Calculated properties

r2SCAN shifted to the HSE06 gap predicts that AlAcSr2O5 [#140] has a threshold energy for direct absorption of 1 per micrometer of 6.11 eV, a computed offset of the absorption onset above the band gap of 0.38 eV, a threshold energy for direct absorption of 10 per micrometer of 6.71 eV, an optical absorption coefficient for vertical transitions at a wavelength of 589 nm of 0.00 per μm and an ideal solar cell efficiency for a 0.5 μm thick absorber with direct absorption only of 0.0 %.

r2SCAN shifted to the HSE06 gap gives Cd2ScPaO6 [R3] a threshold energy for direct absorption of 1 per micrometer of 4.60 eV, a computed offset of the absorption onset above the band gap of 0.47 eV, a threshold energy for direct absorption of 10 per micrometer of 5.18 eV, an optical absorption coefficient for vertical transitions at a wavelength of 589 nm of 0.00 per μm and an ideal solar cell efficiency for a 0.5 μm thick absorber with direct absorption only of 0.0 %.

r2SCAN+rVV10 shifted to the HSE06 gap gives C8H24La2O20P4 [P-1] a threshold energy for direct absorption of 1 per micrometer of 5.35 eV, a computed offset of the absorption onset above the band gap of 0.01 eV, a threshold energy for direct absorption of 10 per micrometer of 5.35 eV, an optical absorption coefficient for vertical transitions at a wavelength of 589 nm of 0.00 per μm and an ideal solar cell efficiency for a 0.5 μm thick absorber with direct absorption only of 0.0 %.

r2SCAN shifted to the HSE06 gap gives Sc2Sr2O5 [#123] a threshold energy for direct absorption of 1 per micrometer of 4.81 eV, a computed offset of the absorption onset above the band gap of 1.31 eV, a threshold energy for direct absorption of 10 per micrometer of 5.81 eV, an optical absorption coefficient for vertical transitions at a wavelength of 589 nm of 0.00 per μm and an ideal solar cell efficiency for a 0.5 μm thick absorber with direct absorption only of 0.0 %.

r2SCAN+rVV10 shifted to the HSE06 gap predicts that TeO2 [P-1] has a threshold energy for direct absorption of 1 per micrometer of 3.89 eV, a computed offset of the absorption onset above the band gap of 0.13 eV, a threshold energy for direct absorption of 10 per micrometer of 4.03 eV, an optical absorption coefficient for vertical transitions at a wavelength of 589 nm of 0.00 per μm and an ideal solar cell efficiency for a 0.5 μm thick absorber with direct absorption only of 0.1 %.

r2SCAN+rVV10 shifted to the HSE06 gap predicts that InTeO3Cl [#14] has a threshold energy for direct absorption of 1 per micrometer of 4.53 eV, a computed offset of the absorption onset above the band gap of 0.09 eV, a threshold energy for direct absorption of 10 per micrometer of 4.94 eV, an optical absorption coefficient for vertical transitions at a wavelength of 589 nm of 0.00 per μm and an ideal solar cell efficiency for a 0.5 μm thick absorber with direct absorption only of 0.0 %.

r2SCAN+rVV10 shifted to the HSE06 gap predicts that In2BiCsCl6 [#146] has a threshold energy for direct absorption of 1 per micrometer of 3.59 eV, a computed offset of the absorption onset above the band gap of 0.09 eV, a threshold energy for direct absorption of 10 per micrometer of 4.08 eV, an optical absorption coefficient for vertical transitions at a wavelength of 589 nm of 0.00 per μm and an ideal solar cell efficiency for a 0.5 μm thick absorber with direct absorption only of 0.9 %.

r2SCAN shifted to the HSE06 gap predicts that KCs3Te2O8 [#164] has a threshold energy for direct absorption of 1 per micrometer of 5.28 eV, a computed offset of the absorption onset above the band gap of 0.37 eV, a threshold energy for direct absorption of 10 per micrometer of 5.60 eV, an optical absorption coefficient for vertical transitions at a wavelength of 589 nm of 0.00 per μm and an ideal solar cell efficiency for a 0.5 μm thick absorber with direct absorption only of 0.0 %.

r2SCAN+U shifted to the HSE06 gap predicts that Mn2CuBa2F14 [#15] has a threshold energy for direct absorption of 1 per micrometer of 3.94 eV, a computed offset of the absorption onset above the band gap of 0.11 eV, a threshold energy for direct absorption of 10 per micrometer of 4.14 eV, an optical absorption coefficient for vertical transitions at a wavelength of 589 nm of 0.00 per μm and an ideal solar cell efficiency for a 0.5 μm thick absorber with direct absorption only of 0.1 %.

r2SCAN shifted to the HSE06 gap gives PdHgKF6 [#5] a threshold energy for direct absorption of 1 per micrometer of 3.10 eV, a computed offset of the absorption onset above the band gap of 0.03 eV, a threshold energy for direct absorption of 10 per micrometer of 5.84 eV, an optical absorption coefficient for vertical transitions at a wavelength of 589 nm of 0.00 per μm and an ideal solar cell efficiency for a 0.5 μm thick absorber with direct absorption only of 1.0 %.

r2SCAN+rVV10 shifted to the HSE06 gap gives C14H10IN [Cc] a threshold energy for direct absorption of 1 per micrometer of 4.22 eV, a computed offset of the absorption onset above the band gap of 0.09 eV, a threshold energy for direct absorption of 10 per micrometer of 4.22 eV, an optical absorption coefficient for vertical transitions at a wavelength of 589 nm of 0.00 per μm and an ideal solar cell efficiency for a 0.5 μm thick absorber with direct absorption only of 0.0 %.

r2SCAN+rVV10 shifted to the HSE06 gap gives KAl2(PO4)2F·4H2O [Pba2] a threshold energy for direct absorption of 1 per micrometer of 8.36 eV, a computed offset of the absorption onset above the band gap of 1.31 eV, a threshold energy for direct absorption of 10 per micrometer of 9.00 eV, an optical absorption coefficient for vertical transitions at a wavelength of 589 nm of 0.00 per μm and an ideal solar cell efficiency for a 0.5 μm thick absorber with direct absorption only of 0.0 %.